First-principles data

Formula & Space group & Case & Theory & Remark & Result \\
\hline
monoclinic titanium(IV) carbonate (Ti(CO$_{3}$)$_{2}$) & P2$_{1}$/c & CB electrons & r²SCAN + SOC & - & S (600 K, doping 1e+18 cm⁻³) -591 μV K⁻¹; S (600 K, doping 1e+19 cm⁻³) -393 μV K⁻¹; S (600 K, doping 1e+20 cm⁻³) -205 μV K⁻¹; S (600 K, doping 1e+21 cm⁻³) -75 μV K⁻¹ \\
genthelvite (Zn$_{4}$Be$_{3}$Si$_{3}$O$_{12}$S) & - & - & DFT-r2SCAN & - & vibrational Helmholtz energy A$_{vib}$ at 50 K 91 meV/atom; vibrational Helmholtz energy A$_{vib}$ at 100 K 90 meV/atom; vibrational Helmholtz energy A$_{vib}$ at 200 K 83 meV/atom; vibrational Helmholtz energy A$_{vib}$ at 298 K 71 meV/atom; vibrational Helmholtz energy A$_{vib}$ at 600 K 2 meV/atom; vibrational Helmholtz energy A$_{vib}$ at 1000 K -141 meV/atom \\
orthorhombic CaCuScSeS$_{2}$ & Cmcm & free holes & HSE06 + SOC & - & S (900 K, doping 1e+18 cm⁻³) 687 μV K⁻¹; S (900 K, doping 1e+19 cm⁻³) 489 μV K⁻¹; S (900 K, doping 1e+20 cm⁻³) 296 μV K⁻¹; S (900 K, doping 1e+21 cm⁻³) 121 μV K⁻¹ \\
tetragonal PbTiO$_{4}$ & I4$_{1}$md & free holes & r²SCAN + SOC & - & S (300 K, doping 1e+18 cm⁻³) 576 μV K⁻¹; S (300 K, doping 1e+19 cm⁻³) 378 μV K⁻¹; S (300 K, doping 1e+20 cm⁻³) 190 μV K⁻¹; S (300 K, doping 1e+21 cm⁻³) 59 μV K⁻¹ \\
monoclinic NiCr$_{2}$S$_{4}$ & C2/m & - & DFT-r2SCAN & - & vibrational Helmholtz energy A$_{vib}$ at 50 K 45 meV/atom; vibrational Helmholtz energy A$_{vib}$ at 100 K 43 meV/atom; vibrational Helmholtz energy A$_{vib}$ at 200 K 32 meV/atom; vibrational Helmholtz energy A$_{vib}$ at 298 K 11 meV/atom; vibrational Helmholtz energy A$_{vib}$ at 600 K -94 meV/atom; vibrational Helmholtz energy A$_{vib}$ at 1000 K -291 meV/atom \\
trigonal W$_{3}$MoSe$_{6}$S$_{2}$ & P3m1 & CB electrons & HSE06 + SOC & - & S (900 K, doping 1e+18 cm⁻³) -381 μV K⁻¹; S (900 K, doping 1e+19 cm⁻³) -329 μV K⁻¹; S (900 K, doping 1e+20 cm⁻³) -140 μV K⁻¹ \\
orthorhombic Ba$_{2}$Sn & Pnma & free holes & r²SCAN + SOC & The undoped crystal's own electrons and holes change the coefficient by 10 μV/K or more up to 10¹⁹ per cm³ at 600 K and up to 10²⁰ at 900 K, and the second set's often at heavier doping and lower temperature too. Those values, of which some even have their sign reversed, hang on the gap, and on giving electrons and holes the same relaxation time. r2SCAN usually makes a gap too narrow. HSE06 gives these bands a gap of 0.38 eV & S (600 K, doping 1e+18 cm⁻³) 30 μV K⁻¹; S (600 K, doping 1e+19 cm⁻³) 263 μV K⁻¹; S (600 K, doping 1e+20 cm⁻³) 155 μV K⁻¹; S (600 K, doping 1e+21 cm⁻³) 78 μV K⁻¹ \\
antifluorite dimagnesium silicide & - & - & DFT-r2SCAN & - & magnesium phonon band centre 218 cm^-1; silicon phonon band centre 255 cm^-1 \\